Calculated properties

With r²SCAN, we obtain for CuHgTlTe3 in Cm, monoclinic a volume of 33 Å³ per atom.